Computed values

compound & symmetry & system & method & remark & result \\
\hline
tetragonal Pt5PdZn4 & #123 & - & HSE06 hybrid DFT & - & calculated bandgap energy 0.00 eV \\
Mg2Pd5Al & Pbam & - & r2SCAN meta-GGA & - & ΔEf -0.77 eV per atom \\
MgMn2F6 & R-3 & (0001) surface, 20.3 Å film & HSE12 & doubtful: the cell's symmetry or starting geometry may have kept it from a lower structure & calculated bandgap energy 5.23 eV \\
monoclinic Mn3Rh2Se8 & #12 & - & HSE06 hybrid DFT & not the ground state & net magnetic moment μ 0.85 μ_B/atom \\
orthorhombic Al3As2Sb (010) & #31 & 12.4 Å slab & HSE06 hybrid DFT & - & calculated bandgap energy 1.32 eV \\
monoclinic Mg2Cd4Zn2PTe7 & #8 & dopants on nearby sites & HSE06 hybrid DFT & - & calculated max. energy gap near EF 1.776 eV; calculated HOMO-LUMO energy gap ΔEHL 0.000 eV \\
tetragonal La2Ag3CuSn4 & #115 & neutral Ag on the Sn site (site 2 of 3), 30 atoms/cell & r2SCAN meta-GGA & - & average outward breathing displacement of the defect's nearest neighbours 0.004 Å; largest displacement of a host atom 0.131 Å \\
hexagonal ordered Cs2K0.5Na0.5As & #187 & - & HSE06 hybrid DFT & - & density ρ 3.601 g cm⁻³; average nearest-neighbour interatomic distance 3.576 Å; a-axis length 5.741 Å; lattice parameter c 12.01 Å; avg. distance from Cs to its 11 NNs 3.891 Å \\
monoclinic SrIrCuO5 & #15 & - & r2SCAN meta-GGA & - & a-axis length 6.346 Å; lattice parameter b 9.404 Å; lattice parameter c 7.191 Å \\
orthorhombic BaO8Cl2 & #70 & O-site N (2-fold site), 1 out of 32 & r2SCAN-L & - & total spin magnetic moment of the cell 1 μ_B; max. atomic spin moment ms 0.529 μ_B \\
monoclinic Mg2Zn5O7 & #12 & Zn-site Ag (site 1 of 3), 1 out of 15 & r2SCAN meta-GGA & - & total spin magnetic moment of the cell 1 μ_B; max. atomic spin moment ms 0.400 μ_B \\
tetragonal Ca8PdAu5 & #82 & neutral Ca self-interstitial, 28-atom supercell, referenced to the pure elements & r2SCAN meta-GGA & - & E_form 1.26 eV \\
BiSbS3 & C2/m & sheet, 2 layers & vdW-DF2 & - & calculated bandgap energy 0.89 eV \\
rhombohedral Au2AgZn (11-20) & #166 & 7.2 Å slab & DFT-LDA & - & work function Φ 4.54 eV \\
tetragonal BaPd4SnP2 & #123 & neutral P monovacancy, 32 atoms/cell & r2SCAN+SOC & - & density of electronic states g(E) within roughly 0.4 eV on either side of the Fermi level 0.523 states/eV per atom \\
triclinic manganese antimony telluride & #2 & Mn-site Cr (site 2 of 2), 1 out of 4 & GAM & not the ground state; doubtful: it includes the strain energy of another functional's geometry & substitution energy E_sub 0.64 eV \\